crystal & system & functional & remark & stable charge state across the a-In3GaZn2O8 band gap [e] \\
\hline
Ge substituting for In near the a-Al2O3/a-In3GaZn2O8 interface & d_int = 2.3 Å (in a-In3GaZn2O8, from interface #1) & hybrid DFT (HSE06) & one site in one model; shallow levels aren't counted & 1 \\